At the optB88-vdW level, Na3Ca2TaO6 (Fddd) shows a calculated Eg of 4.37 eV.

At the r2SCAN level, ScCr2Te4(110) (C2/m) (11.3 Å thick) shows a calculated Eg of 0.00 eV.